When Zr incorporated on the Sr sublattice in SrPdAgSi₂ [I4̄m2] (1 in 5) is calculated with HSE06, the electronic DOS in a window of about ±0.4 eV centered on the Fermi energy is 0.305 states/eV per atom.

We ran r2SCAN on Cl substituting for Br (site 2 of 2) in Cs2TaSBr5 [I4mm] (1 in 20) and found that its computed maximum bandgap in the neighbourhood of the Fermi energy is 2.142 eV and its computed occupied-unoccupied gap is 2.142 eV.

When a sheet of MnSnSe4 is calculated with r2SCAN, the electronic DOS in a window of about ±0.4 eV centered on the Fermi energy is 0.214 states/eV per atom, the spin polarisation near the Fermi level is 23.39 % and the maximum local spin moment is 3.411 μ_B.

When neutral antisite In on the Ru sublattice (next to 6 Ru and 8 Ta) in Ta₂Ru₃In [P4/mmm] (24-atom cell, from the pure elements) is calculated with r2SCAN, the formation enthalpy is 2.6 eV.

When Al₃Ga₃NP₃As₂ [Pm] is calculated with HSE06 (remark: doubtful: it includes the strain energy of another functional's geometry), the energy of mixing ΔE_mix (reference states: Ga₆NP₃As₂ and Al₆NP₃As₂, both in space group Pm) is 12.69 meV atom⁻¹.

We ran r2SCAN on a neutral vacancy on the Sn sublattice (site 2 of 2) in MgCd₂Sn₂Se₅ [Cm] (30-atom cell) and found that its electronic DOS in a window of about ±0.4 eV centered on the Fermi energy is 0.226 states/eV per atom.

When BaHCl2 [P2/m] is calculated with r2SCAN, the nearest-neighbor distance averaged over Cl atoms is 2.938 Å.

We ran PET-MAD-S 1.6 (machine-learned potential) on Sc2Hf3ZrZn6 [I4mm] and found that its ΔEf is -0.3 eV atom⁻¹.

We ran PET-MAD-S 1.6 (machine-learned potential) on Ba incorporated on the K sublattice in KInH [R3̄m] (1 in 8) and found that its energy of substitution is -0.6 eV.

We ran r²SCAN+D3(BJ) on a neutral vacancy on the Y sublattice in Na₂YScSe₄ [P2/m] (32-atom cell, from the pure elements) and found that its formation enthalpy is 9.2 eV.

When a sheet of SrCdAsI [R-3m] (2 layers) is calculated with r²SCAN+D3(BJ), the directionally averaged hole effective mass (harmonic mean) is 0.256 m0.

We ran mBJ on ZrO₂ [Pnma] and found that its median optical excitation energy is 9.305 eV.

When a neutral vacancy on the Ni sublattice (site 2 of 3) in Sr₂Ni₄SnSb₃ [P4̄m2] (30-atom cell, from the pure elements) is calculated with N12 (remark: doubtful: it includes the strain energy of another functional's geometry), the formation enthalpy is 0.8 eV.

When the (1 0 0) facet of K₂NaSbO₄ [I4̄] (6.1 Å film) is calculated with LDA (remark: doubtful: it includes the strain energy of another functional's geometry), the E_surf is 0.4 J/m2.

When the (101̄0) facet of MnCoGe [P6₃/mmc] (7.0 Å film) is calculated with PBEsol, the average distance from each atom to its closest neighbor is 2.374 Å, the slab thickness between the outermost nuclei is 5.811 Å and the closest atom–atom distance is 2.274 Å.

We ran PBEsol+D3 on Cd2GeAs4 [Pnma] (remark: doubtful: it includes the strain energy of another functional's geometry) and found that its ΔEf is 0.0 eV atom⁻¹.

We ran r²SCAN+rVV10 on the (0 1 0) facet of Sc₃RhGaAl₂Sn₂ [Amm2] (17.9 Å film) and found that its electronic DOS in a window of about ±0.2 eV centered on the Fermi energy is 0.367 states/eV per atom.

We ran r²SCAN+rVV10 on the (112̄0) facet of PdNi₃In₆ [P3m1] (8.8 Å film) and found that its workfunction is 4.5 eV.

When NaLa₂FeO₆ [R3̄] is calculated with r2SCAN, the maximum local spin moment is 2.492 μ_B.

We ran r²SCAN+D3(BJ) on the (010) surface of Zn2SiF8 [C2/m] (9.7 Å film) and found that its E_surf is 0.7 J/m2.

When Mg₃Pd₁₂Ga [P4/mmm] is calculated with r²SCAN+rVV10, the electronic DOS in a window of about ±0.4 eV centered on the Fermi energy is 0.778 states/eV per atom.

When Ge incorporated on the Al sublattice (6-fold site) in Ti₆Al₇ [R3̄m] (1 in 28) is calculated with LDA (remark: doubtful: it includes the strain energy of another functional's geometry), the energy of substitution is 0.2 eV.

We ran LDA on a sheet of ZrSnS3Se [Pmn21] (3 layers) (remark: doubtful: the gap is so narrow that the bands may be crossed or inverted) and found that its computed Eg^dir is 0.568 eV.

When neutral antisite Se on the Sn sublattice (site 3 of 3) in HfSn₃S₃Se₅ [P3m1] (36-atom cell) is calculated with HSE06+D3(BJ), the computed maximum bandgap in the neighbourhood of the Fermi energy is 0.986 eV and the computed occupied-unoccupied gap is 0.986 eV.